r2SCAN+rVV10 predicts that layered hexagonal AlN alloyed with Be and Sn (8.33% and 8.33% of the cation sublattice, respectively), flat layers imposed (stress-free, Al40Be4Sn4N48 SQS supercell, one configuration) (remark: not checked against measurements) has a lattice constant a of 3.284 Å and a lattice constant c of 4.277 Å.
r2SCAN gives an O atom (bonded to 1 In, 1 Ga and 2 Zn; 3.58 Å from the defect) at interstitial H (charge +1; as a hydroxyl; nearest metals Zn at 2.5 Å, In at 2.5 Å, Ga at 2.7 Å, In at 2.7 Å and In at 2.9 Å) in amorphous 2:1:1 indium-gallium-zinc oxide (remark: not checked against measurements; a learned potential made the glass; includes a lasting rearrangement of the glass; without the cell's charged background, about 0.2 eV higher per unit of positive charge; with the core hole its sign may differ) an initial-state O 1s binding-energy shift (relative to its element's mean in the defect-free film) of 0.37 eV and an initial-state O 1s binding-energy shift (relative to the same atom without the defect) of 0.21 eV.
optB88-vdW//rev-vdW-DF2 predicts that Al(CH3)3 adsorbed on Al/Sc-terminated Al3Sc(111) precovered with 2.5 Me-amd per nm² (2.03 nm² cell, Me-amd: N,N'-dimethylacetamidinate) (remark: the same calculation in rev-vdW-DF2 missed its lab check on clean surfaces; the layer rearranges into a higher form than its reference, and a lower one may exist; the clean surface's cell may differ in width) has a change in adsorption energy from the clean surface (positive if weaker) of -0.11 eV.
r2SCAN on HSE06 geometries predicts that Al on Ga's site next to Li on Ga's site in wurtzite GaN [P63mc] (charge 0, spin 1, about C1 symmetry) has a net spin on all the Al atoms of 0.00 electrons, a net spin on all the Ga atoms of -0.05 electrons, a net spin on all the Li atoms of 0.04 electrons and a net spin on all the N atoms of 2.01 electrons.
CCSD(T)//ωB97X-D3(BJ) gives ScBr2I + HI → ScBrI2 + HBr (gas-phase protonolysis) (remark: the same calculation in ωB97M-V missed its lab check on transition metals' reaction enthalpies) a reaction enthalpy at 298 K of 11.0 kJ/mol.
rev-vdW-DF2 gives the band of the N-C stretch of CH3 bonded to N (mixed with the N-C stretch of CH2 bonded to C and N; the higher in wavenumber of 2 such; 3 modes per cell) at the reacting site after the step O-H* + Hf(NEtMe)4 → O-Hf(NEtMe)3* + HNEtMe on Ge(100)-(2×1):H,OH (one of each per dimer, OH at the same end of every dimer in a row) (computational cell 1.3 nm² in area) (remark: the product may have lower forms) a harmonic wavenumber (intensity-weighted mean) of 1122 cm-1.
HSE06 on r2SCAN geometries predicts that an In atom (bonded to 5 O at 2.09 to 2.25 Å) in amorphous indium-zinc oxide (5:1 In:Zn) (defect-free, melt-quenched sample 6) (remark: such values missed their lab check, which had only other elements; a learned potential made the glass) has a quadrupole coupling C_Q of ¹¹⁵In of 261 MHz.
r2SCAN gives an ordered alloy with Pb on 1 of 16 W sites in W [Im-3m] (neutral W15Pb cell of symmetry Pm-3m, in tension along [100], other stresses relaxed) a distance between the W-W neighbours that the load stretches most (at 12.5% tensile strain) of 3.756 Å, a distance between the W-W neighbours that the load stretches most (at 15% tensile strain) of 3.857 Å, a distance between the W-W neighbours that the load stretches most (at 17.5% tensile strain) of 3.956 Å, a distance between the W-W neighbours that the load stretches most (at 18.8% tensile strain) of 3.999 Å and a distance between the W-W neighbours that the load stretches most (at 20% tensile strain) of 4.023 Å.
r2SCAN+rVV10 predicts that one triplet O2 molecule in Zr2Al2O7 (amorphous) (at one cell's bottleneck, in a ring of 3 Al, 3 Zr and 6 O atoms, centred 0.66 Å from the nearest atom of the undisturbed glass, closest contact O to Zr 2.18 Å) (remark: a learned potential made the glass; bonds of the glass change; the search can miss sites where the gas takes an electron or reacts; for the intact gas, which may also react with the glass) has a length of the hop over the barrier of 1.8 Å, a largest net move of an atom of the glass in the hop over the barrier of 0.6 Å, a barrier of that single hop from its shallower side (at coarser settings) of 0.53 eV and a barrier of that single hop from its deeper side (at coarser settings) of 0.53 eV.
HSE06 gives a complex of hafnium replacing silicon and tin replacing silicon in α-quartz O2Si (charge +1, spin 1/2, about C1 symmetry, nucleus: Si with 4 O at 1.60 to 1.62 Å, 4.67 Å from the atom with the most spin) (remark: the isotropic part lacks core polarization) an isotropic ²⁹Si hyperfine coupling a of 0.62 MHz and an axial ²⁹Si hyperfine coupling b (A∥ = a + 2b) of -0.12 MHz.
r2SCAN + T-matrix and Boltzmann transport predicts that the zinc interstitial in MgO (charge state 0, 1×10²⁰ defects per cm³) (remark: this method missed its lab check) has a mean phonon-defect scattering rate from the force-constant change alone (2 THz) of 5.0 ns⁻¹, a mean phonon-defect scattering rate from the force-constant change alone (3 THz) of 31 ns⁻¹, a mean phonon-defect scattering rate from the force-constant change alone (4 THz) of 300 ns⁻¹, a mean phonon-defect scattering rate from the force-constant change alone (6 THz) of 270 ns⁻¹, a mean phonon-defect scattering rate from the force-constant change alone (8 THz) of 290 ns⁻¹ and a mean phonon-defect scattering rate from the force-constant change alone (12 THz) of 310 ns⁻¹.
optB86b-vdW predicts that monolayer ZrS2 on a polar monolayer of CuInP2Se6 (√3×√3 on 1×1 cells, rotated by 30°, the polar layer strained to fit, the polar layer's dipole towards ZrS2, which lies on its side with the Cu) (remark: not checked against measurements; rough, as the gap is nearly or fully closed) has a valence band maximum relative to the vacuum above of -5.584 eV and a conduction band minimum relative to the vacuum above of -5.459 eV.
r2SCAN gives an extra Pd atom in amorphous HfO2 (mean over cells' lowest sites) (remark: not checked against measurements; a learned potential made the glass) a transition level above valence band (+2/+1) of 1.55 eV and a transition level above valence band (+1/0) of 1.82 eV.
transition-state theory on r2SCAN+rVV10 gives a single Co adatom on two layers of pseudomorphic Pt on Ir(111) (remark: not checked against measurements; the added element's arrangement is assumed; only a scale, as the barrier is under 3 kT) a rate per path of hopping in the easiest direction (400 °C) of 1.5e+11 s⁻¹.
r2SCAN+rVV10 gives a single antimony adatom at an A-type step, with its square microfacet, on Al(111) an energy at the step's foot relative to the terrace of -0.320 eV.
HSE06 on r2SCAN geometries predicts that an O atom (bonded to 3 Ga; 3.73 Å from the defect) at interstitial H (charge +1; as a hydroxyl; nearest metals Ga at 2.3 Å, Ga at 2.4 Å, Ga at 2.4 Å, Ga at 2.5 Å and Ga at 2.9 Å) in a-Ga2O3 (remark: such values missed their lab check; a learned potential made the glass) has a quadrupole coupling C_Q of ¹⁷O of 5.33 MHz.